- TiN (100), bare, reaction Ru(tmm)(CO)3 → Ru(tmm)(CO)2* + CO* (Ru(tmm)(CO)3 = tricarbonyl(trimethylenemethane)ruthenium) at a full inhibitor layer of benzaldehyde (bound by benzaldehyde → benzaldehyde*; 2.2 per nm²), less one molecule per cell,, 1.78 nm² supercell, gas pressure 10 Pa: transition-state theory on optB88-vdW//r2SCAN+rVV10 (remark: not checked against measurements; a higher saddle may lie on the way; from a constrained structure, not a true saddle; the product can fall back, so it assumes a further step that takes 1 s; with estimated vibrations) log10 of the net rate per site in s⁻¹ at 150 °C, ignoring competing reactions -4.0, log10 of the net rate per site in s⁻¹ at 250 °C, ignoring competing reactions -5.9, log10 of the net rate per site in s⁻¹ at 350 °C, ignoring competing reactions -7.1
- clean (111) facet of Cu, reaction [C4H9S]* + Co(CO)3(NO) → [C4H9S]Co(CO)2(NO)* + CO at a full inhibitor layer of butanethiol (bound by BuSH → C4H9S* + ½ H2; 6.1 per nm²), 1.48 nm² supercell, gas pressure 10 Pa: transition-state theory on optB88-vdW//r2SCAN+rVV10 (remark: not checked against measurements; from a constrained structure, not a true saddle; the final products' energy is unknown; with estimated vibrations) log10 of the net rate per site in s⁻¹ at 150 °C, ignoring competing reactions -41.8, log10 of the net rate per site in s⁻¹ at 250 °C, ignoring competing reactions -33.8, log10 of the net rate per site in s⁻¹ at 350 °C, ignoring competing reactions -28.4